Computed values

1. bare Mo(110) slab, reaction Mo(cht)(CO)3 → Mo(cht)(CO)3* (between the inhibitors; Mo(cht)(CO)3 = tricarbonyl(cycloheptatriene)molybdenum) at a full inhibitor layer of (dimethylamino)trimethylsilane (bound by SiMe3(NMe2) → SiC5H14N* + ½ H2; 2.0 per nm²), lateral cell area 1.54 nm², under 10 Pa of gas: transition-state theory on rev-vdW-DF2//r2SCAN+rVV10 (remark: not checked against measurements; from a constrained structure, not a true saddle; the inhibitors move aside, over an unknown barrier; the top may be a constrained point on the way into the layer; with estimated vibrations) Arrhenius Ea of the reaction from the adsorbed state at 250 °C 0.44 eV, base-10 logarithm of the unimolecular rate constant from the adsorbed state in s⁻¹ at 250 °C 5.8, log10 of the reverse rate constant in s⁻¹ at 250 °C -27.7, log10 of the probability of reaction per gas-surface collision at 250 °C -8.4